Computed values

| Formula | Case | Theory | Remark | Result |
|---|---|---|---|---|
| CH2CH adsorbed on the Rh(111) surface precovered with 6.0 × 10^14 CH3C/cm² | 1.01 nm² of surface per periodic cell | optB88-vdW//rev-vdW-DF2 | the same calculation in rev-vdW-DF2 missed its lab check on clean surfaces | formation energy (against CH4(g) and H2(g)) 1.88 eV; change in adsorption energy from the clean surface (positive if weaker) 0.26 eV |
| CH3N(C)CH on the (0001) surface of ruthenium | - | optB88-vdW//rev-vdW-DF2 | the same calculation in rev-vdW-DF2 missed its lab check | formation energy (against CH4(g), NH3(g) and H2(g)) 3.17 eV |
| CH on the (110) surface of molybdenum | - | optB88-vdW//rev-vdW-DF2 | the same calculation in rev-vdW-DF2 missed its lab check | formation energy (against CH4(g) and H2(g)) 0.21 eV |
| interstitial F in amorphous InGaZnO4 | mean over sites, Fermi level at the conduction band minimum, against ½F2 | HISS | a learned potential made the glass; not checked against measurements | formation energy (charge -1) -3.78 eV |
| AlH(CH3)2Cl adsorbed on Al-terminated RuAl(100) | - | r²SCAN+rVV10//rev-vdW-DF2 | the same calculation in rev-vdW-DF2 missed its lab check | formation energy (against Al(s), CH4(g), HCl(g) and H2(g)) -2.28 eV |
| N/Ti-terminated TiN(100) with adsorbed CH2NCH2 | - | r²SCAN+rVV10//rev-vdW-DF2 | the same calculation in rev-vdW-DF2 missed its lab check | formation energy (against CH4(g), NH3(g) and H2(g)) 2.86 eV |
| interstitial O in amorphous In-Ga-Zn-O with an In:Ga:Zn atomic ratio of 4:2:3 | at a site where it rests at charge 0 as a peroxide ion, with O bonded to Zn at 1.91 Å, Zn at 2.05 Å, and O bonded to In at 2.13 Å, In at 2.28 Å, In at 2.52 Å, Fermi level at the conduction band minimum, against ½O2 | r2SCAN | a learned potential made the glass; not checked against measurements, and a related check on crystals missed; a single hole may be bound too weakly; one site in one model | formation energy (charge -1) 0.86 eV |
| CHCCHCHC on the (111) surface of iridium | - | RPBE//rev-vdW-DF2 | the same calculation in rev-vdW-DF2 missed its lab check | formation energy (against CH4(g) and H2(g)) 6.29 eV |
| interstitial O in amorphous In-Ga-Zn-O with an In:Ga:Zn atomic ratio of 2:1:1 | at a site where it rests at charge 0 as a peroxide ion, with O bonded to Zn at 2.09 Å, Zn at 2.13 Å, In at 2.36 Å, and O bonded to Ga at 1.95 Å, Zn at 2.08 Å, In at 2.36 Å, Fermi level at the conduction band minimum, against ½O2 | HSE06 | a learned potential made the glass; not checked against measurements, and a related check on crystals missed; a single hole may be bound too weakly; one site in one model; includes a lasting rearrangement of the glass | formation energy (charge -1) 0.46 eV |
| O2 as a molecular interstitial in an amorphous oxide with cation composition In:Zn = 2:1 | at a site beside a void where it rests at charge 0 as a triplet O2 molecule, with O bonded to no metal, and O bonded to Zn at 2.27 Å, Zn at 2.45 Å, Fermi level at the conduction band minimum, against O2 gas | HSE06 (relaxed in HSE06) | a learned potential made the glass; not checked against measurements, and a related check on crystals missed; without dispersion; one site in one model | formation energy (charge 0) 1.19 eV; formation energy (charge -1) 0.88 eV; formation energy (charge -2) 0.61 eV |
| cyclo[CCH2CHCHCHCHCHCH] on Si-terminated PtSi(011) (axes b < a < c) | - | rev-vdW-DF2 | this method missed its lab check | formation energy (against CH4(g) and H2(g)) 7.97 eV |
| CHC* on the Mo/N-terminated β-Mo2N(001) surface | - | r²SCAN+rVV10//rev-vdW-DF2 | the same calculation in rev-vdW-DF2 missed its lab check | formation energy (against CH4(g) and H2(g)) 2.37 eV |
| SiCl2F on CsCl-structured RuSi(110), mixed Ru/Si termination | - | optB88-vdW//rev-vdW-DF2 | the same calculation in rev-vdW-DF2 missed its lab check | formation energy (against HF(g), SiH4(g), HCl(g) and H2(g)) -4.35 eV |
| fluorine substituting for oxygen in amorphous Ga2O3 | at an O site with original Ga–O bond lengths of 1.79, 1.86 and 1.98 Å, E_F at the CBM, referenced to ½F2 and ½O2 | DD-PBE0 | a learned potential made the glass; not checked against measurements; one site in one model | formation energy (charge +1) 0.86 eV |
| CH3N(CH3)CH2CHN(CH3)CH3 on the (0001) surface of cobalt | - | r²SCAN+rVV10//rev-vdW-DF2 | the same calculation in rev-vdW-DF2 missed its lab check | formation energy (against CH4(g), NH3(g) and H2(g)) 5.07 eV |
| SiCH3 adsorbate on the Si termination of hexagonal MoSi2(10-11) | - | r²SCAN+rVV10//rev-vdW-DF2 | the same calculation in rev-vdW-DF2 missed its lab check | formation energy (against CH4(g), SiH4(g) and H2(g)) -0.76 eV |
| Al(C2H5)(CH3O) adsorbed on Al-terminated Al3Ta(110) | - | RPBE//rev-vdW-DF2 | the same calculation in rev-vdW-DF2 missed its lab check | formation energy (against Al(s), CH4(g), H2O(g) and H2(g)) 1.44 eV |
| adsorbed SiH3SiH2 on Si-terminated Mo5Si3(110) | - | optB88-vdW//rev-vdW-DF2 | the same calculation in rev-vdW-DF2 missed its lab check | formation energy (against SiH4(g) and H2(g)) -1.36 eV |
| adsorbed Al(C2H5)3F on Al-terminated Al3Ti(110) | - | optB88-vdW//rev-vdW-DF2 | the same calculation in rev-vdW-DF2 missed its lab check | formation energy (against Al(s), CH4(g), HF(g) and H2(g)) 1.07 eV |
| adsorbed SiFI on Si-terminated CoSi2(111) | - | rev-vdW-DF2 | this method missed its lab check | formation energy (against HF(g), SiH4(g), HI(g) and H2(g)) -2.76 eV |
| interstitial H near the interface of monoclinic HfO2(001) on amorphous SiO2 | 4.4 Å into the amorphous SiO2 from interface 2, bonded to 1 O at charge +1, bonded to 1 Si at charge -1, Fermi level at the VBM of monoclinic HfO2, against H2 molecules | HSE06 | one site in one model; not checked against measurements | formation energy (charge 0) 2.38 eV; formation energy (charge -1) 5.00 eV |
| CH3CHCH adsorbed on Ni/Si-terminated NiSi(111) | - | r²SCAN+rVV10//rev-vdW-DF2 | the same calculation in rev-vdW-DF2 missed its lab check | formation energy (against CH4(g) and H2(g)) 1.50 eV |
| N_O defect in a-In-Ga-O (In/Ga = 3/1) | at an O site with original In–O bond lengths of 2.14, 2.19 and 2.28 Å, E_F at the CBM, referenced to ½N2 and ½O2 | r2SCAN | a learned potential made the glass; not checked against measurements, and a related check on crystals missed; a single hole may be bound too weakly; one site in one model | formation energy (charge 0) 4.68 eV |
| F_O defect in a-In-Zn-O (In/Zn = 1/3) | O site with Zn nearest neighbors at 1.92, 1.96, 1.99 and 2.02 Å before doping, E_C − E_F = 0, energies referred to ½F2 and ½O2 | HSE06 (relaxed in HSE06) | a learned potential made the glass; not checked against measurements; one site in one model; includes a lasting rearrangement of the glass | formation energy (charge +1) -1.60 eV; formation energy (charge -1) 1.07 eV |